Computed values

Calculations on the band of the antisymmetric C-H stretch of CH3 bonded to N (mixed with the C-H stretch of CH3 bonded to Si and W; 2 modes per cell) at the reacting site after the step SiMe3(NMe2) → SiMe3* + NMe2* on clean W(110) (1.1 nm² supercell) with PBEsol (remark: not checked against measurements; the product may have lower forms) yield an infrared intensity (per cell, field normal to the surface) of 3.4 km/mol.

Calculations on the band of the Si-O stretch of O bonded to Hf and Si (mixed with the Hf-O stretch of O bonded to Hf and Si; one mode per cell) at the reacting site before the step O-HfBr3* + H2S → O-HfBr2(SH)* + HBr (earlier: HfBr4 binds at O-H and loses Br as HBr) on OH-terminated α-cristobalite SiO2(101) with 4.9 single Si-OH groups per nm² (1.6 nm² supercell) with rev-vdW-DF2 (remark: not checked against measurements) yield an infrared intensity (per cell, field normal to the surface) of 350 km/mol.

With r2SCAN+rVV10, we obtain for the band of the Si-N stretch of NH bonded to Hf and two Si (one mode per cell) at the reacting site after the step N-H* + Hf(NMe2)4 → N-Hf(NMe2)3* + HNMe2 on amorphous Si3N4 with 4.3 NH2/nm² and 4.3 NH/nm² (1.2 nm² supercell) (remark: not checked against measurements; one small patch, and a learned potential made the glass; the product may have lower forms) an infrared intensity (per cell, field normal to the surface) of 7.1 km/mol.

Calculations on the band of the O-H stretch of OH bonded to Ga (one mode per cell) at the reacting site before the step O-H* + AlMe3 → O-AlMe2* + CH4 on amorphous InGaZnO4 surface with 6.9 OH groups per nm² (1.2 nm² supercell) with r2SCAN+rVV10 (remark: not checked against measurements; one small patch, and a learned potential made the glass) yield an infrared intensity (per cell, field normal to the surface) of 8.4 km/mol.

With PBEsol, we obtain for the band of the antisymmetric C-H stretch of CH3 bonded to Si (6 modes per cell) at the reacting site after the step S-H* + SiMe3(NMe2) → S-SiMe3* + HNMe2 on (2×1)-reconstructed Ge(100) surface with each dimer capped by one SH and one H and all SH on the same side of the row (1.3 nm² supercell) (remark: not checked against measurements; the product may have lower forms; rough, from few k-points) an infrared intensity (per cell, summed over both in-plane directions) of 18 km/mol.

With PBEsol, we obtain for the band of the antisymmetric C-H stretch of CH3 bonded to Si (2 modes per cell) at the reacting site after the step SiH3CH3(g) → SiH3* + CH3* (at the two atoms of one dimer (bare Si and bare Si)) on otherwise H-terminated Si(001)-2×1 (2.4 nm² supercell) (remark: not checked against measurements; the product may have lower forms; rough, from few k-points) an infrared intensity (per cell, summed over both in-plane directions) of 1.5 km/mol.

With rev-vdW-DF2, we obtain for the band of the C-H stretch of CH3 bonded to N (the 3rd highest in wavenumber of 3 such; 2 modes per cell) at the reacting site after the step SiMe3(NMe2) → SiMe3* + NMe2* on MgO(100) (bare) (1.4 nm² supercell) (remark: not checked against measurements; the product may have lower forms) an infrared intensity (per cell, field normal to the surface) of 57 km/mol.

Calculations on the band of the symmetric N-H stretch of NH2 bonded to two Ir (2 modes per cell) at the reacting site after the step N2H4 → NH2* + NH2* (N2H4 dissociates at its N-N bond) on clean Ir(111) (1.0 nm² supercell) with r2SCAN+rVV10 (remark: not checked against measurements; the product may have lower forms) yield an infrared intensity (per cell, field normal to the surface) of 1.1 km/mol.

Calculations on the band of the Hf-Cl stretch of Cl bonded to Hf (the lower in wavenumber of 2 such; one mode per cell) at the reacting site after the step O-HfCl3* + H2O → O-HfCl2(OH)* + HCl (earlier: HfCl4 binds at O-H and loses Cl as HCl) on amorphous HfO2 with 6.7 OH per nm² (1.2 nm² cell) with PBEsol (remark: not checked against measurements; one small patch, and a learned potential made the glass; the product may have lower forms; less sure, as it couples to atoms that were held) yield an infrared intensity (per cell, field normal to the surface) of 4.8 km/mol.

Calculations on the band of the N-H stretch of weakly hydrogen-bonded NH bonded to three Ga (one mode per cell) at the reacting site before the step N-H* + SiMe3(NMe2) → N-SiMe3* + HNMe2 on GaN(10-10) surface with each top-layer Ga capped by one NH2 and each top-layer N by one H (1.0 nm² supercell) with PBEsol (remark: not checked against measurements; rough, from few k-points) yield an infrared intensity (per cell, summed over both in-plane directions) of 240 km/mol.

Calculations on the band of the rock of CH3 bonded to C (mixed with the C-C stretch of CH3 bonded to C; wag of CH2 bonded to C and three Mo; the 3rd highest in wavenumber of 5 such; one mode per cell) at the reacting site after the step ZnEt2 → ZnEt* + Et* on clean Mo(110) (1.1 nm² supercell) with PBEsol (remark: not checked against measurements; the product may have lower forms) yield an infrared intensity (per cell, field normal to the surface) of 0.1 km/mol.

Calculations on the band of the rock of CH3 bonded to Si (mixed with the bend of OH bonded to two Al; the 2nd highest in wavenumber of 3 such; 2 modes per cell) at the reacting site after the step O-H* + O-SiMe2(NMe2)* → (O)2SiMe2* + HNMe2 (earlier: SiMe2(NMe2)2 binds at O-H and loses NMe2 as HNMe2) on hydroxyl-terminated α-Al2O3(0001) (15.3 μ-OH/nm²) (1.4 nm² supercell) with PBEsol (remark: not checked against measurements; the product may have lower forms) yield an infrared intensity (per cell, field normal to the surface) of 10 km/mol.